According to r²SCAN, Rb₃CsTe₄ (Pm) has an average nearest-neighbor distance around Cs (CN = 11) of 3.905 Å and an average nearest-neighbor distance around Rb (CN = 11) of 3.866 Å.